Computed values

Al$_6$As$_5$P (space group Cm) | PBEsol | hole effective mass (harmonic mean over directions): 0.241 m0
Ge2ScBiSeTe4 (space group Cm) | PBE | hole effective mass (harmonic mean over directions): 0.234 m0 | maximum phonon frequency at Γ (simulation cell): 207.8 cm⁻¹
Cs$_2$NaAgF$_6$ (space group I4/mmm) | AM05 (remark: doubtful) | hole effective mass (harmonic mean over directions): 7.707 m0
WS$_2$ (space group P6$_3$/mmc), isolated sheet, thickness of 2 layers | PBEsol | hole effective mass (harmonic mean over directions): 0.884 m0
Ba$_2$SrTi$_3$O$_9$ (space group P$\bar{3}$m1) | PBEsol | hole effective mass (harmonic mean over directions): 1.150 m0
Ca$_{12}$N$_4$AsP$_3$ (space group Pm) | mBJ | hole effective mass (harmonic mean over directions): 0.584 m0
Sc$_{10}$InGaN$_{12}$ (space group C2/m) | PBE | hole effective mass (harmonic mean over directions): 0.406 m0 | formation energy referenced to the P2/m phases of Sc$_5$InN$_6$ and Sc$_5$GaN$_6$: 2.751 meV/atom
Li2TaNbO6 (space group R-3) | WC | hole effective mass (harmonic mean over directions): 1.821 m0
YScAl2N4 (space group P1) | PBEsol | hole effective mass (harmonic mean over directions): 0.469 m0 | formation energy referenced to the C2/m phases of YSc$_3$N$_4$ and YAl$_3$N$_4$: 62.17 meV/atom
Zr$_4$Ni$_3$PdSn$_4$ (space group P$\bar{4}$3m) | r2SCAN | hole effective mass (harmonic mean over directions): 0.520 m0 | G$_{VRH}$: 75.04 GPa | E$_{VRH}$: 189.0 GPa | maximum phonon frequency at Γ (simulation cell): 228.9 cm⁻¹ | formation energy referenced to the F$\bar{4}$3m phases of ZrNiSn and ZrPdSn: 8.770 meV/atom | Hill-averaged Poisson ratio: 0.259
InAlGa2AsPSb2 (space group Cm) | AM05 | hole effective mass (harmonic mean over directions): 0.082 m0 | formation energy referenced to the Cm phases of InGa$_3$AsPSb$_2$ and InAl$_3$AsPSb$_2$: -6.684 meV/atom
Cs4Si2AsP3 (space group Cm) | PBEsol | hole effective mass (harmonic mean over directions): 0.699 m0 | formation energy referenced to the Ibam phases of Cs$_2$SiP$_2$ and Cs$_2$SiAs$_2$: 1.149 meV/atom
3R-MoS$_2$ (space group R3m), isolated sheet, 1 layer thick | LDA (VWN) | hole effective mass (harmonic mean over directions): 0.575 m0
SnGeSi$_6$O$_{16}$ (space group C2) | PBEsol (remark: doubtful) | hole effective mass (harmonic mean over directions): 3.307 m0
Ge$_4$TeSe$_3$, isolated sheet | revPBE | hole effective mass (harmonic mean over directions): 0.211 m0
Ga2Al2SbAs3 (space group Fmm2) | PBE | hole effective mass (harmonic mean over directions): 0.111 m0 | formation energy referenced to the P$\bar{4}$m2 phases of GaAlSb$_2$ and GaAlAs$_2$: 17.96 meV/atom